We ran LDA on V3 Zn1 in P4/mmm, #123 and found that its B0 is 186 GPa.
We ran PET-MAD-S 1.6 (machine-learned potential) on BaSrPdGa in R3m and found that its B0 is 24 GPa.
We ran PET-MAD-S 1.6 (machine-learned potential) on Al2 In1 Li3 S6 in I4̄, #82 and found that its B0 is 45 GPa.
We ran PET-MAD-S 1.6 (machine-learned potential) on LaHS2 in P21/m (remark: doubtful: the cell is unstable against strain in DFT) and found that its B0 is 43 GPa.
When Sr2TiO3F2 in P4/nmm is calculated with PBEsol, the B0 is 97 GPa.
We ran PBEsol on Mg5 S4 Te1 in I4̄m2, #119 and found that its B0 is 53 GPa.
When Au4 Bi1 In2 Sb1 in Fmmm, #69 is calculated with PET-OMat-S (machine-learned potential), the B0 is 60 GPa.
When Ba1 F1 Sc1 Te2 in P4/mmm, #123 is calculated with PBEsol, the B0 is 55 GPa.
We ran PET-MAD-S 1.6 (machine-learned potential) on Sn2 Sr1 in P3̄m1, #164 and found that its B0 is 38 GPa.
We ran PBEsol on Ba1 La1 O6 Zr2 in P4/mmm, #123 and found that its B0 is 167 GPa.
We ran PBEsol on Cu2 Li1 S4 V1 in P4̄2m, #111 and found that its B0 is 29 GPa.
When Br1 Cl3 Ga4 in Cm, #8 is calculated with r²SCAN+D3(BJ) (remark: doubtful: it relaxed to a cell whose proportions differ from the given one's by over 8%), the B0 is 19 GPa.